Formula, Theory, Energy relative to the initial configuration [eV]
"MgO: MgO with 1 C, 2 O, 1 Ti and 1 H added, and 1 Mg removed, in charge state +1, structure bfb425", r2SCAN meta-GGA, -0.32
"SiO2: α-quartz with 1 O and 1 H added, in charge state +1, structure f59cdb", PBEsol, 0.23
"Al2O3: the α-Al2O3(0001) surface with 2 Cl and 2 H added, and 1 O removed, structure 5be024", r2SCAN meta-GGA, -1.06
"Ge: germanium with 1 B, 1 Sn and 2 H added, and 3 Ge removed, in charge state −1, structure 2c7db8", PBEsol, 0.60
"HfO2: monoclinic HfO2 with 2 Ti and 2 H added, and 2 Hf removed, structure be5a4d", PBEsol, -1.02
"Si: silicon with 1 B and 3 N added, and 3 Si removed, structure fef710", PBEsol, 0.85
"GaN: GaN with 1 C and 1 O added, and 1 N removed, in charge state +2, structure e4ed87", PBEsol, -1.19
"TiN: the TiN(001) surface with 1 O, 1 Si, 2 Ti and 2 H added, and 1 N removed, structure 3c1cf8", r2SCAN meta-GGA, -3.05
"SiC: 4H-SiC with 3 C added and 1 Si removed, structure 4739ff", r2SCAN meta-GGA, -3.30
"Ru: the Ru(0001) surface with 1 Cl, 1 O and 2 H added, structure 66ed1b", r2SCAN meta-GGA, -0.34
"InP: the InP(110) surface with 2 O and 1 S added, structure a30c05", r2SCAN meta-GGA, -4.28
"C: diamond with 1 Si added and 2 C removed, structure 92341e", PBEsol, -5.17
"ZrO2: monoclinic ZrO2 with 1 C and 1 Y added, and 1 Zr removed, in charge state −1, structure a8faf2", r2SCAN meta-GGA, -0.53
"AlN: AlN with 1 C added, and 1 Al and 2 N removed, in charge state +1, structure 9722b8", r2SCAN meta-GGA, -2.10